formula, symmetry, method, ΔH_mix relative to Ni2P (P-62m) and Co2P (P-62m) [meV atom⁻¹]
hexagonal CoNiP, No. 189, PET-OMat-S (machine-learned potential), 14.02